We ran transition-state theory on r2SCAN+rVV10 on MoCl5 adsorbed on a-SiO2 with a Si-CH3 coverage of 4.1 nm⁻² (supercell area of 1.45 nm²) (remark: not checked against measurements; one patch of a glass that a learned potential made; the slab may have a lower form) and found that its Arrhenius activation energy of molecular desorption (250 °C) is 0.41 eV, its log10 of the prefactor of molecular desorption in s⁻¹ (250 °C) is 16.7, its log10 of the rate constant of molecular desorption in s⁻¹ (150 °C) is 11.8 and its log10 of the rate constant of molecular desorption in s⁻¹ (250 °C) is 12.7.
When an O atom (bonded to 1 Al at 1.83 Å and 2 Hf at 2.09 to 2.13 Å; 2.8 Å from the defect's centre; 1.7 Å into the amorphous HfO2 from the interface) at an O vacancy (charge 0; 3.1 Å into the amorphous HfO2 from the interface) in a stack of non-crystalline HfO2 layer over a non-crystalline Al2O3 underlayer is calculated with r2SCAN ΔSCF on HSE06 geometries (remark: atoms' shifts narrowly missed their lab check; one small model of the interface), the core-level O 1s binding-energy shift (relative to the same atom without the defect) is 0.07 eV.
We ran HSE06 (relaxed in HSE06) on H_i in a-InGaZnO4 (quench rate 270 K/ps) (structure 6, 168 atoms per cell, EF = EC, μ = ½E(H2)) (remark: a learned potential made the glass; the activation energy is too high, to judge by measurements) and found that its lowest formation energy plus long-range migration barrier (charge +1) is 0.16 eV.
We ran r2SCAN meta-GGA on a substitutional fluorine impurity at the oxygen site complexed with a substitutional titanium impurity at the hafnium site in ferroelectric orthorhombic hafnium dioxide (lowest-energy structure taken separately for each charge) (remark: the supercell may bias an open shell's anisotropy; not checked against measurements) and found that its slope of the formation energy with tensile biaxial strain in the (001) plane (charge -1, Fermi level at the valence band top) is -12 meV/% and its slope of the formation energy with tensile strain under uniaxial stress along [100] (charge -1, Fermi level at the valence band top) is 20 meV/%.
When a substitutional palladium impurity at the silicon site in orthorhombic disilicon dinitride oxide (space group Cmc21, No. 36) is calculated with r2SCAN with HSE06 band edges (remark: a charge may not be stable; a further charge may be stable; the carriers may be the host's own), the highest stable charge is 2 e.
We ran RPBE//rev-vdW-DF2 on the elementary step MoH2* + * → MoH* + H* on Mo(110) and found that its activation barrier from the adsorbed reactant is 0.27 eV.
We ran r2SCAN+rVV10 on w-AlN:Cr with Cr at 8.33% of cation sites (σ = 0, single SQS configuration, Al44Cr4N48) (remark: the cell is held, and may deform if free) and found that its effective polar phonon frequency (perpendicular to c) is 616 cm-1 and its effective polar phonon frequency (along c) is 604 cm-1.
We ran transition-state theory on r2SCAN+rVV10 on the reaction [C2H5O]* + HfI4 → I* + [C2H5O]HfI3 at a full inhibitor layer of ethanol (bound by EtOH → C2H5O* + ½ H2; 5.7 per nm²) on bare (0001) face of ruthenium (surface cell area 1.57 nm², p = 10 Pa) (remark: not checked against measurements; a lower path may exist; from a constrained structure, not a true saddle; the separated products may be too high; the top may be a constrained point on the way into the layer; with estimated vibrations) and found that its log10 of the net rate per site in s⁻¹, ignoring competing reactions (150 °C) is -7.8, its log10 of the net rate per site in s⁻¹, ignoring competing reactions (250 °C) is -6.6 and its log10 of the net rate per site in s⁻¹, ignoring competing reactions (350 °C) is -5.7.
When CH2CH(a) → CH2(a) + CH(a), NiAl(110), Al/Ni termination is calculated with harmonic transition-state theory on optB88-vdW//rev-vdW-DF2 (remark: the same calculation in rev-vdW-DF2 missed its lab check on barriers), the log10 of the forward rate constant in s⁻¹ (200 °C) is 1.1, the log10 of the forward rate constant in s⁻¹ (300 °C) is 3.2, the log10 of the forward rate constant in s⁻¹ (400 °C) is 4.7 and the log10 of the backward rate constant in s⁻¹ (300 °C, per site at unit coverages) is 6.9.
When the HF-induced Si-Si cleavage of the SiGe model cluster SiH2(OH)-Si(GeH3)3 in water (associative pathway, 3 additional explicit waters, etchant concentration 1 mol/L) is calculated with PBE0-D3(BJ)/SMD//B3LYP-D4 (remark: this method missed its lab check), the Gibbs energy of the product complex relative to the separated reactants (25 °C) is -65.9 kJ/mol.
When gas-phase RhH2F fragmenting into RhH2 and atomic fluorine is calculated with PBE0-D3(BJ)//ωB97X-D3(BJ) (remark: not checked against measurements; a species has a lower, rearranged form), the bond dissociation energy at 0 K is 3.52 eV.
When a single P_Si defect 0.6 Å beneath the Si-terminated (111) surface of C54-TiSi2 (unit cell with a < b < c) is calculated with r2SCAN+rVV10 on rescaled rev-vdW-DF2 geometries (remark: the same calculation in rev-vdW-DF2 missed its lab check on pure metals; the clean surface is partly reconstructed), the substitution energy (P taken from gaseous PH3 minus 3/2 H2, Si returned to solid Si) is -0.98 eV and the segregation energy (from the like site 4.4 Å deep, negative if this site is favored) is -0.48 eV.
We ran rev-vdW-DF2 on Co(iPr-dad)2 adsorbed on Co/Si-terminated CoSi(100) precovered with 20.5 Co per nm² (1.56 nm² cell, iPr-dad: 1,4-diisopropyl-1,4-diazabutadiene) (remark: this method missed its lab check on clean surfaces) and found that its adsorption energy (negative if bound) is -4.57 eV.
When the gas-phase reaction Sc(Me-amd)3 → Sc(CH3NC(CH3)NCH2)(Me-amd)2 + H (Me-amd: N,N'-dimethylacetamidinate) is calculated with RPBE//PBE0-D3(BJ) (remark: not checked against measurements), the reaction enthalpy at 298 K is 324.2 kJ/mol.
When the gas-phase dissociation RhCp(CO)(OH2) → RhCp(CO) + H2O is calculated with r2SCAN-D4//ωB97X-D3(BJ) (remark: not checked against measurements; a ground state's spin is unsure), the bond dissociation energy at 0 K is 0.83 eV.
When the etch step (*N)3Si(NH2) + HF(g) + H2O(g) → (*N)3SiF + H2O(g) + NH3(g) (HF replacing NH2, with H2O as the proton's relay) on amorphous Si3N4 functionalized with NH2 (4.3/nm²) and NH (4.3/nm²) (initial d(Si-N) = 1.73, 1.73, 1.79, 1.79 Å at the reacting Si, 1.73 Å bond broken, cell area 1.16 nm²) is calculated with r2SCAN+rVV10 (remark: this method missed its lab check on barriers; a higher saddle may lie on the way; its edge-sharing tetrahedra may be unusually reactive; one patch of a glass that a learned potential made; one site of one small amorphous model; the saddle covers only a later part of the step; the saddle covers only part of the step; the surface is metastable, as it has a lower form), the reverse barrier (from the adsorbed products) is 1.51 eV.
When antisite silicon on the hafnium sublattice in zircon-type hafnium(IV) silicate (charge +2, spin 1, about C1 symmetry, nucleus: O with 1 Si at 1.67 Å and 1 Hf at 2.15 Å, 2.85 Å from the atom with the most spin) is calculated with HSE06 hybrid DFT (remark: a lower, rearranged state exists), the net p spin on the atom (in its PAW sphere) is 0.615 electrons.
We ran PBE0-D3(BJ)//ωB97X-D3(BJ) on the gas-phase reaction Ru(chd)(CO)2 + C6H5OH → RuH(OC6H5)(chd)(CO)2 (second reactant: a molecular model of a phenolic hydroxyl; surface modeled: an oxidised carbon mask, or a resist; chd: 1,3-cyclohexadiene) (remark: not checked against measurements) and found that its reaction enthalpy at 298 K is -12.3 kJ/mol.
When SiI3N(CH3)2(a) → N(CH3)2(a) + SiI3(a) at the Si-terminated MoSi2(112) surface, tetragonal polymorph is calculated with optB88-vdW//rev-vdW-DF2 (remark: the same calculation in rev-vdW-DF2 missed its lab check; only an estimate, as no saddle converged; further bonds break past the saddle), the activation barrier from the adsorbed reactant is 0.55 eV and the energy of the transition state relative to the gas-phase reactant is -0.73 eV.
We ran r2SCAN+rVV10 on the reaction Si-H + HF → Si-F + H2 of one molecule with one Si-H bond in non-crystalline SiCN hydrogenated to 21 at.% H (cell formula Si46N32C26H28) (at one 1.48 Å bond picked for a low product, with the attacked Si bonded to 1 H and 3 N, and the leaving H to 1 Si, before the molecule comes) (remark: the glass is a bond-switching model) and found that its Bader charge of the attacked Si is 2.99 e and its Bader charge of the leaving H is -0.68 e.
When the gas-phase dissociative electron attachment e⁻ + MoO2EtCl → Mo(O)EtCl + O⁻ is calculated with CCSD(T)//ωB97X-D3(BJ) (remark: not checked against measurements; some of this molecule's thresholds have a large triples correction; a ground state's spin is unsure), the thermochemical threshold energy at 0 K is 5.12 eV.
When an Al atom (bonded to 4 O at 1.74 to 1.79 Å; 2.2 Å from the defect's centre; 4.8 Å into the amorphous Al2O3 from the interface at the Ga face (0001) of Al0.25Ga0.75N) at an O vacancy (charge +2; 3.9 Å into the amorphous Al2O3 from the interface at the N face (000-1) of Al0.25Ga0.75N) in a stack of Al2O3 on Al0.25Ga0.75N(0001) is calculated with r2SCAN ΔSCF on HSE06 geometries (remark: atoms' shifts narrowly missed their lab check; one small model of the interface; the glass has partly ordered; includes a wider rearrangement of the stack; atoms move off their sites; the frozen core made Al's shifts 12% off in test molecules), the core-level Al 2p binding-energy shift (relative to the same atom without the defect) is 0.87 eV.
When a substitutional sodium impurity at the aluminum site in monoclinic ordered In0.125Al0.875N (space group Cm, No. 8) (atomically ordered alloy, substitution at the 2a Wyckoff site, 4 neighbouring N atoms, average site–N distance 1.91 Å) is calculated with DD-RSH-CAM, the emission width at 300 K (electron capture at charge -1) is 0.55 eV.
We ran CCSD(T)//ωB97X-D3(BJ) on the electron-impact fragmentation of W(OH)2 gas into the positive ion W(OH)⁺ and the negative ion OH⁻ (remark: not checked against measurements; a ground state's spin is unsure) and found that its thermochemical threshold energy at 0 K is 11.00 eV.